Calculated properties

a mean-field microkinetic model on r2SCAN+rVV10//rev-vdW-DF2 (worse than guessing on published processes) run on thermal ALD of Rh on Rh(100) from [RhCl(PF3)2]2, then O3, doses: 10 Pa for 2 s then 100 Pa for 10 s, with 5 s purges (remark: this model missed its lab check; saturation is unsure, as dense layers rebuild the surface; self-limited growth) finished: net Rh deposition per ALD cycle at 400 °C = 8.8 atoms/nm²